Within RPBE, La2Pd2ZnSn (Pc) is found to have a density of states within about 0.4 eV of the Fermi level of 0.689 states/eV per atom.

Within DFT (PBEsol), HfZrNb$_2$O$_8$ (P2) (on the lattice of HfZrTi2O8) (remark: doubtful) is found to have a density of states within about 0.4 eV of the Fermi level of 0.508 states/eV per atom.